DFT results

When CrN₂W [P-3m1] is calculated with DFT (PBEsol) (remark: doubtful: it includes the strain energy of another functional's geometry), the configurational energy (P63/mmc ordering taken as zero) is 41.79 meV/atom.
When RhCo [P3m1] (P3m1 order with 38% unlike pairs) is calculated with WC (remark: doubtful: it includes the strain energy of another functional's geometry), the configurational energy (P63/mmc ordering taken as zero) is -4.835 meV/atom.